Computed values

Task: estimate the r²SCAN result for monoclinic Li<sub>3</sub>SbO<sub>4</sub> (P2/c).
Answer: average Bader volume of Li 3.0 Å^3, average Bader volume of Sb 8.9 Å^3 and average Bader volume of O 14.4 Å^3

Task: estimate the r²SCAN result for hexagonal Ce<sub>3</sub>CuGeS<sub>7</sub> (P6<sub>3</sub>).
Answer: average Bader volume of Ce 20.0 Å^3, average Bader volume of Cu 13.1 Å^3, average Bader volume of Ge 12.1 Å^3 and average Bader volume of S 26.1 Å^3

Task: estimate the r²SCAN+rVV10 result for orthorhombic BaY<sub>2</sub>Te<sub>4</sub> (Cmcm).
Answer: average Bader volume of Ba 28.6 Å^3, average Bader volume of Y 16.6 Å^3 and average Bader volume of Te 46.5 Å^3

Task: estimate the r²SCAN+rVV10 result for BaSrPd2As2 (P-3m1).
Answer: average Bader volume of Ba 26.4 Å^3, average Bader volume of Sr 18.9 Å^3, average Bader volume of Pd 24.1 Å^3 and average Bader volume of As 26.9 Å^3

Q: What does r²SCAN give for rhombohedral La<sub>6</sub>RuRh<sub>2</sub>Pt (R3)?
A: The average Bader volume of La is 28.1 Å^3, the average Bader volume of Ru is 31.7 Å^3, the average Bader volume of Rh is 31.6 Å^3 and the average Bader volume of Pt is 34.0 Å^3.

Task: estimate the r²SCAN result for Nd3Si2O8Cl (C2/c).
Answer: average Bader volume of Nd 16.3 Å^3, average Bader volume of Si 2.7 Å^3, average Bader volume of O 14.3 Å^3 and average Bader volume of Cl 28.5 Å^3

Task: estimate the r²SCAN result for rhombohedral Ba<sub>2</sub>NdSbO<sub>6</sub> (R-3).
Answer: average Bader volume of Ba 23.6 Å^3, average Bader volume of Nd 15.7 Å^3, average Bader volume of Sb 8.8 Å^3 and average Bader volume of O 14.4 Å^3

Q: What does r²SCAN+rVV10 give for monoclinic C<sub>12</sub>H<sub>13</sub>ClO (Cc)?
A: The average Bader volume of C is 10.5 Å^3, the average Bader volume of H is 7.2 Å^3, the average Bader volume of O is 15.7 Å^3 and the average Bader volume of Cl is 29.8 Å^3.

Task: estimate the r²SCAN+U result for monoclinic Co<sub>3</sub>Mn<sub>3</sub>Sn<sub>2</sub>O<sub>16</sub> (Cm).
Answer: average Bader volume of Co 6.7 Å^3, average Bader volume of Mn 6.6 Å^3, average Bader volume of Sn 10.2 Å^3 and average Bader volume of O 12.3 Å^3

Q: What does r²SCAN give for Ba2In2Si3O10S (Pca21)?
A: The average Bader volume of Ba is 24.8 Å^3, the average Bader volume of In is 12.6 Å^3, the average Bader volume of Si is 2.8 Å^3, the average Bader volume of O is 16.1 Å^3 and the average Bader volume of S is 26.3 Å^3.

Task: estimate the r²SCAN result for orthorhombic Mg<sub>5</sub>TiRh<sub>6</sub> (Cmmm).
Answer: average Bader volume of Mg 5.1 Å^3, average Bader volume of Ti 9.3 Å^3 and average Bader volume of Rh 23.5 Å^3

Task: estimate the r²SCAN+rVV10 result for triclinic Rb<sub>4</sub>SnSiTe<sub>6</sub> (P1).
Answer: average Bader volume of Rb 30.9 Å^3, average Bader volume of Sn 26.2 Å^3, average Bader volume of Si 16.5 Å^3 and average Bader volume of Te 54.8 Å^3